Computed values

[HSE06] In6AlP7 (#160): computed smallest valence-to-conduction band gap at the same k-point = 1.608 eV
[GW (G₀W₀@PBEsol)] HfSe2Br2 (C2/m): computed smallest valence-to-conduction band gap at the same k-point = 2.386 eV